First-principles data

Formula	Space group	Functional	Remark	Effective mass of electrons [m_e]
Rb2TeBrCl5	Cm	r²SCAN+D3(BJ)-ATM	doubtful	0.61
monoclinic Li2MgHfSe4	P2/m	HLE16	doubtful	0.61
rhombohedral B5P3AsSb	R3m	r²SCAN+rVV10	-	0.32
tetragonal CaNbNO2	P4mm	SCAN+rVV10	doubtful	0.65
tetragonal Zn2SiO4 (zinc silicate)	I-42m	PBEsol	-	0.35
hexagonal KIrTe2	P63/mmc	r²SCAN	-	0.28
tetragonal Sn2Hg2ZnS5	I-4m2	r²SCAN	-	1.26
InAlSe2	C2/c	r²SCAN	-	0.26
monoclinic Au2SnS3	Cc	HSE06	-	0.52
MgCdSnSe2S	Cm	r²SCAN+D3(BJ)-ATM	doubtful	0.26
Fr2Li3IBr4	Cm	r²SCAN	-	0.35
monoclinic Na2ZnSnSe2S2	C2	TASK	-	0.39
rhombohedral PbB2ZrS6	R-3	TASK	-	0.53
monoclinic NiSiS3	C2/m	LDA	-	0.62
orthorhombic RbBeCl3	Cmc21	PBEsol+D3(BJ)	-	0.44
monoclinic MgCu2SnSe3Te	Cm	HSE06	-	0.13